Computed values

With r2SCAN+rVV10, we obtain for a surface Hf atom (bonded to 6 O, and to O of the adsorbate; 3.0 Å below the adsorbate-free surface's top heavy atom) beside intact adsorbed H2O on a-HfO2 with OH coverage of 6.7 nm⁻² (adsorbed at a surface density of 0.84 × 10¹⁴ per cm²) (remark: one small patch, and a learned potential made the glass) a distance from Hf to its nearest bonded O neighbour of 2.03 Å, a Hf-O bond length (max) of 2.38 Å and a Hf–O bond length to the adsorbate of 2.33 Å. With PBEsol ΔSCF on r2SCAN+rVV10 geometries, we obtain for a C atom (bonded to H, O and 2 C) of intact adsorbed AlMe2(OiPr) on bare Si(100) in the p(2×2) buckled-dimer reconstruction (adsorbed at a surface density of 0.85 × 10¹⁴ per cm²) (remark: not checked against measurements; at best metastable, as a reacted form is lower; less sure, as electrons probably drifted into a level that the hole pulls down) a ΔBE(C 1s) vs. C bonded to H, O and 2 C in AlMe2(OiPr)(g) of -0.19 eV. Calculations on gaseous GeH3F (name: fluorogermane) with r2SCAN-D4//ωB97X-D3(BJ) (remark: not checked against measurements; the ion is at best metastable) yield an adiabatic electron affinity (EA_a) of -0.26 eV and an anion vertical electron detachment energy (VEDE) of 1.55 eV. Calculations on slip by 1/2[110] on the (001) plane in Pb [Fm-3m, cubic] with PBEsol on r2SCAN geometries (remark: not checked against measurements) yield a γ_us (normal relaxation only) of 206 mJ/m².